First-principles data

amorphous mixed oxide of indium, gallium and zinc in the atomic proportions 2:1:3, O atom (neighbours Zn at 1.85 Å (which has 3 O), Zn at 1.99 Å (4 O), In at 2.25 Å (6 O); 3.67 Å from the defect) at interstitial H (charge -1; as H on metal; nearest metals In at 1.8 Å, In at 2.5 Å, In at 2.9 Å, In at 3.2 Å and Zn at 3.3 Å) by r²SCAN ΔSCF (remark: not checked against measurements; a learned potential made the glass; usually not the lowest form at this charge; without the cell's charged background, about 0.2 eV higher per unit of positive charge) -> core-electron binding energy shift ΔCEBE of O 1s from the O mean in the defect-free film -0.36 eV
amorphous ZrO₂/amorphous Al₂O₃ heterostructure, O atom (bonded to 3 Al at 1.77 to 1.84 Å; 2.6 Å from the defect's centre; 3.8 Å into the amorphous Al2O3 from the interface) at an O vacancy (charge +2; 5.2 Å into the amorphous Al2O3 from the interface) in a stack by r²SCAN ΔSCF on HSE06 geometries (remark: atoms' shifts narrowly missed their lab check; one small model of the interface; includes a wider rearrangement of the stack; includes this model's interface dipole) -> O 1s chemical shift from the average binding energy in the bulk-like region of the amorphous ZrO₂ in the absence of the defect 1.35 eV
hydroxylated α-cristobalite SiO₂(101) (single silanols, 4.9 OH/nm²), O atom (in C3H7Cl3MoO; bonded to C and Mo) of the adsorbed product of the step O-MoCl4* + iPrOH → O-MoCl3(OiPr)* + HCl (earlier: MoCl5 binds at O-H and loses Cl as HCl), surface concentration Γ = 0.61 nm⁻² by r²SCAN ΔSCF on r²SCAN+rVV10 geometries (remark: not checked against measurements; the product may have lower forms) -> core-level O 1s binding-energy shift (relative to O bonded to H and C in gaseous iPrOH) -0.67 eV, initial-state part of the O 1s shift (relative to O bonded to H and C in gaseous iPrOH) 2.27 eV, final-state (screening) part of the O 1s shift (relative to O bonded to H and C in gaseous iPrOH) -2.94 eV
InGaZnO₄ (amorphous, low density, 5.53 g/cm³), O atom (neighbours Zn at 1.92 Å (which has 5 O), In at 2.02 Å (5 O), In at 2.06 Å (4 O); 2.77 Å from the defect) at an O vacancy holding two H (charge 0; as two H on metals; the missing O was bonded to 1 In, 1 Ga and 1 Zn; nearest metals Zn at 2.6 Å, In at 2.6 Å, Ga at 2.7 Å, Zn at 2.9 Å and Zn at 3.2 Å) by HSE06 ΔSCF on r²SCAN geometries (remark: not checked against measurements; a learned potential made the glass) -> core-electron binding energy shift ΔCEBE of O 1s from the O mean in the defect-free film -0.94 eV
Al2O3/SiO2 on Si(001), O atom (bonded to 3 Al at 1.76 to 1.98 Å; 4.8 Å into the amorphous Al2O3 from the SiO2/Al2O3 interface nearest the channel's lower face) in a stack by r²SCAN ΔSCF on HSE06 geometries (remark: atoms' shifts narrowly missed their lab check; one small model of the interface; a final state kept from drawing electrons into an empty level; includes this model's interface dipole) -> O 1s BE shift (vs. mean line inside the a-SiO₂ on top of the channel) -0.07 eV
ordered Hf₀.₅Zr₀.₅O₂ in Pc, carbon incorporated on the oxygen sublattice complexed with the oxygen vacancy (CO–VO), polar orthorhombic phase, Hf and Zr in alternate (001) planes, charge -2, on the O site with 2 Hf at 2.13 to 2.25 Å and 2 Zr at 2.13 to 2.26 Å and the O site with 2 Hf at 2.12 to 2.24 Å and 2 Zr at 2.15 to 2.26 Å, atom: O with 1 Hf at 2.10 Å and 2 Zr at 2.12 Å, 2.9 Å from the defect by r²SCAN ΔSCF (remark: such values missed their lab check) -> ΔEB(O 1s) relative to the same site in the perfect lattice -0.55 eV, O 1s XPS chemical shift vs. the mean of all oxygen sites in the defect-free crystal -0.77 eV, initial-state component of the oxygen 1s XPS chemical shift, referenced to the same crystallographic site in the defect-free host -0.48 eV, screening contribution to the O 1s binding-energy shift with respect to the corresponding site in the pristine crystal -0.07 eV
beta-Si₃N₄ (0001) (clean surface), O atom (bonded to C, and to Si of the surface) of intact adsorbed CO, surface concentration Γ = 0.67 nm⁻² by HSE06 ΔSCF on r²SCAN+rVV10 geometries (remark: not checked against measurements; the surface is metastable, as it has a lower form; less sure, as electrons probably drifted into a level that the hole pulls down) -> O 1s binding energy shift relative to O bonded to C in gas-phase CO -4.00 eV
Si(001) channel with La-doped HfO₂/SiO₂ as gate dielectric, O atom (bonded to 2 Si at 1.63 to 1.67 Å with an angle of 135°; 3.5 Å from the defect's centre; 0.9 Å into the amorphous SiO2 from the Si/SiO2 interface at the channel's lower face) at a Si dangling bond (backed by three Si) (charge 0; spin moment 1 μB; 0.7 Å into the Si from the Si/SiO2 interface at the channel's lower face) in a stack by PBEsol ΔSCF on HSE06 geometries (remark: atoms' shifts narrowly missed their lab check; one small model of the interface; the mean of any spin-split line) -> O 1s chemical shift relative to the same atom in the absence of the defect -0.03 eV
amorphous In-Ga-Zn oxide (In:Ga:Zn = 4:2:3), O atom (of a hydroxyl; neighbours Zn at 1.98 Å (which has 4 O), In at 2.17 Å (5 O), In at 2.58 Å (5 O); H at 0.982 Å; 0.98 Å from the defect) at interstitial H (charge +1; as a hydroxyl; nearest metals Zn at 2.5 Å, In at 2.6 Å, In at 2.9 Å, In at 3.1 Å and Ga at 3.2 Å) by LAK ΔSCF on r²SCAN geometries (remark: a learned potential made the glass; without the cell's charged background, about 0.2 eV higher per unit of positive charge) -> core-electron binding energy shift ΔCEBE of O 1s from the O mean in the defect-free film 1.99 eV
amorphous mixed oxide of indium, gallium and zinc in the atomic proportions 1:1:2, O atom (of a hydroxyl; neighbours Zn at 2.03 Å (which has 5 O), Zn at 2.07 Å (4 O), In at 2.48 Å (6 O); H at 0.970 Å; 0.97 Å from the defect) at interstitial H (charge -1; as a hydroxyl; nearest metals Zn at 2.4 Å, Zn at 2.5 Å, Zn at 2.6 Å, In at 2.8 Å and Zn at 3.1 Å) by HSE06 ΔSCF on r²SCAN geometries (remark: a learned potential made the glass; it may ionize in a larger cell; metals trap two of the electrons, and in HSE06 such forms are almost never as stable as charge +1; without the cell's charged background, about 0.2 eV higher per unit of positive charge) -> core-electron binding energy shift ΔCEBE of O 1s from the O mean in the defect-free film 1.11 eV
Ir(111) with a quarter monolayer of O adsorbed at fcc hollows in a (2×2) pattern, O atom (bonded to C; O-C 1.20 Å) of intact adsorbed CoCp(CO)2, surface concentration Γ = 0.98 nm⁻² by r²SCAN ΔSCF on r²SCAN+rVV10 geometries (remark: not checked against measurements; partly dissociated, with a bond stretched by over 18%; at best metastable, as a reacted form is lower; a bond of the surface opens) -> core-level O 1s binding-energy shift (relative to O bonded to C in gaseous CoCp(CO)2, after adding the adsorbate-free surface's work function) -3.46 eV, initial-state part of the O 1s shift (relative to O bonded to C in gaseous CoCp(CO)2, after adding the adsorbate-free surface's work function) -1.02 eV, final-state (screening) part of the O 1s shift (relative to O bonded to C in gaseous CoCp(CO)2, after adding the adsorbate-free surface's work function) -2.44 eV
amorphous mixed oxide of indium, gallium and zinc in the atomic proportions 2:1:2, O atom (neighbours Zn at 2.03 Å (which has 4 O), In at 2.09 Å (5 O), In at 2.12 Å (5 O), In at 2.34 Å (6 O); 2.43 Å from the defect) at an O vacancy (charge +2; the missing O was bonded to 2 In and 2 Zn; nearest metals In at 2.4 Å, Zn at 2.7 Å, In at 2.8 Å, Zn at 3.2 Å and In at 3.6 Å) by r²SCAN ΔSCF (remark: not checked against measurements; a learned potential made the glass; includes a lasting rearrangement of the glass; without the cell's charged background, about 0.2 eV higher per unit of positive charge) -> core-electron binding energy shift ΔCEBE of O 1s from the O mean in the defect-free film 0.54 eV
sinoite (Si₂N₂O), silicon vacancy complexed with a hydrogen interstitial (V_Si–Hᵢ), charge -3, atom: O with 1 H at 1.00 Å and 1 Si at 1.59 Å, 1.0 Å from the defect by HSE06 ΔSCF on r²SCAN geometries (remark: such values missed their lab check) -> O 1s binding energy shift with respect to the pristine bulk -2.54 eV
amorphous mixed oxide of indium, gallium and zinc in the atomic proportions 5:1:6, O atom (neighbours Zn at 1.95 Å (which has 5 O), Zn at 2.04 Å (5 O), In at 2.15 Å (5 O), In at 2.27 Å (5 O); 2.74 Å from the defect) at interstitial H (charge -1; as H on metal; nearest metals In at 1.8 Å, Zn at 2.2 Å, Zn at 2.5 Å, Zn at 3.2 Å and In at 3.3 Å) by LAK ΔSCF on r²SCAN geometries (remark: not checked against measurements; a learned potential made the glass; usually not the lowest form at this charge; without the cell's charged background, about 0.2 eV higher per unit of positive charge) -> core-electron binding energy shift ΔCEBE of O 1s from the O mean in the defect-free film -0.77 eV
amorphous InZnO_x (In/Zn = 5/1), O atom (of a hydroxyl; neighbours Zn at 2.01 Å (which has 4 O), In at 2.12 Å (5 O); H at 0.971 Å; 0.97 Å from the defect) at interstitial H (charge -1; as a hydroxyl; nearest metals Zn at 2.4 Å, Zn at 2.5 Å, In at 2.7 Å, In at 2.7 Å and In at 3.5 Å) by LAK ΔSCF on r²SCAN geometries (remark: a learned potential made the glass; it may ionize in a larger cell; metals trap two of the electrons, and in HSE06 such forms are almost never as stable as charge +1; includes a lasting rearrangement of the glass; without the cell's charged background, about 0.2 eV higher per unit of positive charge) -> core-electron binding energy shift ΔCEBE of O 1s from the O mean in the defect-free film 1.51 eV
amorphous mixed oxide of indium, gallium and zinc in the atomic proportions 5:1:3, O atom (neighbours In at 2.08 Å (which has 5 O), In at 2.16 Å (6 O), In at 2.19 Å (5 O), In at 2.33 Å (6 O); 2.54 Å from the defect) at an O vacancy (charge 0; the missing O was bonded to 3 In and 1 Zn; nearest metals Zn at 1.6 Å, In at 2.0 Å, In at 2.2 Å, In at 2.4 Å and In at 3.6 Å) by LAK ΔSCF on r²SCAN geometries (remark: not checked against measurements; a learned potential made the glass; it may ionize in a larger cell) -> core-electron binding energy shift ΔCEBE of O 1s from the O mean in the defect-free film 0.01 eV
amorphous In-Ga-Zn oxide (In:Ga:Zn = 3:1:1), O atom (neighbours Zn at 1.85 Å (which has 4 O), In at 2.09 Å (5 O), In at 2.19 Å (4 O), Zn at 2.42 Å (4 O); 2.55 Å from the defect) at an O vacancy holding one H (charge +1; as H on metal; the missing O was bonded to 2 In and 1 Zn; nearest metals In at 1.9 Å, In at 2.2 Å, Zn at 3.0 Å, Ga at 3.2 Å and In at 3.7 Å) by r²SCAN ΔSCF (remark: not checked against measurements; a learned potential made the glass; includes a lasting rearrangement of the glass; without the cell's charged background, about 0.2 eV higher per unit of positive charge) -> core-electron binding energy shift ΔCEBE of O 1s from the O mean in the defect-free film 0.24 eV
SiO₂/4H-SiC structure (polar faces) after nitridation, O atom (bonded to 1 H at 1.03 Å, 1 C at 1.57 Å and 1 Si at 1.79 Å; bonded to the added H; 0.7 Å into the amorphous SiO2 from the interface at the C face (000-1) of 4H-SiC) at interstitial H (charge +1; 0.8 Å into the amorphous SiO2 from the interface at the C face (000-1) of 4H-SiC) in a stack by HSE06 ΔSCF (remark: atoms' shifts narrowly missed their lab check; one small model of the interface) -> O 1s chemical shift relative to the same atom in the absence of the defect 2.86 eV
4H-SiC(0001) surface with one OH bonded to each topmost Si atom, O atom (in ClMoO2; bonded to Mo; accepting an H bond from O; one of 2 alike) of the adsorbed product of the step O-H* + MoO2Cl2 → O-MoO2Cl* + HCl, surface concentration Γ = 1.02 nm⁻² by r²SCAN ΔSCF on r²SCAN+rVV10 geometries (remark: not checked against measurements; an idealized termination; the product may have lower forms; less sure, as electrons probably drifted into a level that the hole pulls down) -> O 1s binding energy shift relative to O bonded to Mo in gas-phase MoO₂Cl₂ -3.03 eV, final-state relaxation contribution to the O 1s chemical shift from oxygen bonded to molybdenum in the free MoO₂Cl₂ molecule -1.48 eV
amorphous In-Ga oxide (In:Ga = 3:1), O atom (neighbours In at 2.14 Å (which has 5 O), In at 2.18 Å (6 O), In at 2.29 Å (4 O), In at 2.34 Å (6 O); 2.76 Å from the defect) at an O vacancy (charge 0; the missing O was bonded to 3 In; nearest metals In at 1.7 Å, In at 2.0 Å, In at 2.1 Å, In at 3.7 Å and In at 3.7 Å) by LAK ΔSCF on r²SCAN geometries (remark: not checked against measurements; a learned potential made the glass; the structure isn't a minimum in HSE06; it may ionize in a larger cell) -> core-electron binding energy shift ΔCEBE of O 1s from the O mean in the defect-free film -0.07 eV
amorphous SiO₂/amorphous InGaZnO₄ heterostructure, O atom (bonded to 1 Si at 1.62 Å, 1 Zn at 2.18 Å and 1 In at 2.20 Å; 0.6 Å into the amorphous InGaZnO4 from the interface) in a stack by HSE06 ΔSCF (remark: atoms' shifts narrowly missed their lab check; one small model of the interface) -> O 1s core-electron binding energy shift (ΔCEBE), with the a-InGaZnO₄ interior average set to zero 0.33 eV
amorphous In-Zn oxide (In:Zn = 2:1), O atom (neighbours In at 2.13 Å (which has 5 O), In at 2.22 Å (5 O), In at 2.25 Å (5 O), In at 2.31 Å (6 O); 2.76 Å from the defect) at an O vacancy (charge +2; the missing O was bonded to 3 In; nearest metals In at 2.2 Å, In at 2.2 Å, In at 2.8 Å, In at 3.3 Å and In at 3.6 Å) by HSE06 ΔSCF on r²SCAN geometries (remark: not checked against measurements; a learned potential made the glass; includes a lasting rearrangement of the glass; without the cell's charged background, about 0.2 eV higher per unit of positive charge) -> core-electron binding energy shift ΔCEBE of O 1s from the O mean in the defect-free film 1.12 eV
Si(100)-(2×1) with every dimer capped by one OH and one H, the OH groups aligned on one side of the row, O atom (in C3H6O2; bonded to C, and to Si of the surface) of reacted EtCOOH (inserted into a surface Si-Si bond), surface concentration Γ = 0.85 nm⁻² by PBEsol ΔSCF on r²SCAN+rVV10 geometries (remark: not checked against measurements; other products may be lower) -> core-level O 1s binding-energy shift (relative to O bonded to C in gaseous EtCOOH) -1.72 eV
amorphous mixed oxide of indium, gallium and zinc in the atomic proportions 1:3:6, O atom (neighbours Zn at 1.94 Å (which has 4 O), Zn at 1.95 Å (5 O), Zn at 1.97 Å (4 O), In at 2.08 Å (6 O)), quenched sample no. 2, free of defects by HSE06 ΔSCF on r²SCAN geometries (remark: not checked against measurements; a learned potential made the glass) -> core-electron binding energy shift ΔCEBE of O 1s from the O mean in the defect-free film -0.43 eV
(-111)-oriented monoclinic HfO₂ after surface hydroxylation (2.3 × 10¹⁴ terminal and 2.3 × 10¹⁴ bridging OH groups/cm²), O atom (in C4H10O3P; bonded to P, and to Hf of the surface; one of 2 alike) of reacted BuPO3H2 (split into C4H10O3P (on Hf) and H (on O)), surface concentration Γ = 0.76 nm⁻² by PBEsol ΔSCF on r²SCAN+rVV10 geometries (remark: not checked against measurements; other products may be lower) -> core-level O 1s binding-energy shift (relative to O bonded to P in gaseous BuPO3H2) -0.45 eV
amorphous mixed oxide of indium, gallium and zinc in the atomic proportions 4:1:1, O atom (neighbours In at 2.10 Å (which has 5 O), In at 2.17 Å (6 O), In at 2.18 Å (4 O), In at 2.42 Å (6 O); 2.59 Å from the defect) at interstitial H (charge -1; as H on metal; nearest metals In at 1.9 Å, In at 2.0 Å, Ga at 2.8 Å, In at 3.0 Å and In at 3.1 Å) by r²SCAN ΔSCF (remark: not checked against measurements; a learned potential made the glass; usually not the lowest form at this charge; without the cell's charged background, about 0.2 eV higher per unit of positive charge) -> core-electron binding energy shift ΔCEBE of O 1s from the O mean in the defect-free film -0.57 eV
monoclinic HfO₂(001) film with Ti₃AlC(001) top and bottom electrodes, added O atom (bonded to 6 Ti at 2.02 to 2.11 Å; 2.1 Å into the electrode from the electrode's outer plane) at O on C's site (2.1 Å into the electrode from the electrode's outer plane) in a stack by PBEsol ΔSCF on r²SCAN geometries (remark: atoms' shifts narrowly missed their lab check; one small model of the interface; the stack's own moments are left out; the shift's zero is unsure by a few tenths of an eV; includes this model's interface dipole) -> O 1s core-level shift relative to the mean binding energy 3 to 5.5 Å from the metal in defect-free monoclinic HfO₂(001) 0.85 eV, initial-state O 1s binding-energy shift with respect to the mean peak position 3–5.5 Å from the metal in monoclinic HfO₂(001) without the defect 1.38 eV, total minus initial-state O 1s binding-energy shift, both referenced to the average 3–5.5 Å from the metal in monoclinic HfO₂(001) without the defect -0.53 eV
monoclinic ZrO₂ in P2₁/c, bismuth incorporated on the zirconium sublattice (BiZr), charge -1, atom: O with 3 Zr at 2.13 to 2.22 Å and 1 Bi at 2.42 Å, 2.4 Å from the defect by PBEsol ΔSCF on r²SCAN geometries (remark: such values missed their lab check) -> ΔEB(O 1s) relative to the same site in the perfect lattice -0.50 eV, O 1s XPS chemical shift vs. the mean of all oxygen sites in the defect-free crystal -0.28 eV
beta-Ga₂O₃ in C2/m, oxygen self-interstitial complexed with an oxygen self-interstitial (Oᵢ–Oᵢ), charge 0, on the O site with 3 Ga at 1.84 to 1.94 Å, atom: O with 1 O at 1.47 Å and 1 Ga at 1.89 Å, part of the defect by PBEsol ΔSCF on r²SCAN geometries (remark: such values missed their lab check) -> O 1s XPS chemical shift vs. the mean of all oxygen sites in the defect-free crystal 1.14 eV
bare TiN(100), O atom (bonded to C, and to Ti of the surface) of intact adsorbed CF3COOH, coverage 0.86 per nm² by r²SCAN ΔSCF on r²SCAN+rVV10 geometries (remark: not checked against measurements; at best metastable, as a reacted form is lower) -> ΔBE(O 1s) vs. O bonded to C in CF₃COOH(g) (adsorbate-free surface work function Φ added) -5.06 eV, O 1s initial-state shift vs. C-bound O in CF₃COOH(g), adsorbate-free surface work function added -2.02 eV, final-state term of ΔBE(O 1s) vs. O bonded to C in gas-phase CF₃COOH, after adding the work function Φ of the adsorbate-free surface -3.04 eV
amorphous HfO₂/amorphous SiO₂ heterostructure, O atom (bonded to 1 Si at 1.64 Å and 2 Hf at 2.19 to 2.22 Å; 4.5 Å from the defect's centre; 0.9 Å into the amorphous HfO2 from the interface) at an O vacancy (charge 0; 3.1 Å into the amorphous SiO2 from the interface) in a stack by HSE06 ΔSCF (remark: atoms' shifts narrowly missed their lab check; one small model of the interface) -> O 1s chemical shift relative to the same atom in the absence of the defect -0.04 eV
amorphous Al2O3 on amorphous InGa3Zn2O8, O atom (bonded to 4 Al at 1.87 to 2.25 Å; 2.5 Å into the amorphous Al2O3 from the interface) in a stack by HSE06 ΔSCF (remark: atoms' shifts narrowly missed their lab check; one small model of the interface; includes this model's interface dipole) -> O 1s core-electron binding energy shift (ΔCEBE), with the a-InGa₃Zn₂O₈ interior average set to zero 1.12 eV